We ran LAK on r2SCAN geometries on an O atom (bonded to 2 In and 2 Zn at 1.90 to 2.20 Å) in low-density a-InGaZnO4 model with ρ = 4.75 g·cm⁻³ (non-defective cell, melt-quench realization 3) (remark: such values missed their lab check; a learned potential made the glass) and found that its ¹⁷O C_Q is 1.53 MHz.